Computed values

| Compound | Space group | Theory | 4d-projected electron count per Y site in the occupied bands | 3d-projected electron count per Mn site in the occupied bands | Mn 3d-band center vs. VBM (occupied states) [eV] | 5s-projected electron count per In site in the occupied bands | In 5s-band center vs. VBM (occupied states) [eV] | 5p-projected electron count per In site in the occupied bands |
|---|---|---|---|---|---|---|---|---|
| YMnInS3 | Pnma | r2SCAN+rVV10 | 1.8 | 5.3 | -3.01 | 1.8 | -2.96 | 1.0 |